Crystal, Space group, Theory, Long-wavelength refractive index, High-frequency dielectric constant, Refractive index n (λ = 589 nm), Optical birefringence (λ → ∞), Birefringence Δn at 589 nm, Photon energy at which the direct absorption coefficient reaches 1 μm⁻¹ [eV]
thorium oxytelluride, P4/nmm, r2SCAN shifted to the HSE06 gap + spin-orbit coupling, 2.83, 8.00, 3.16, 0.358, 0.473, 1.45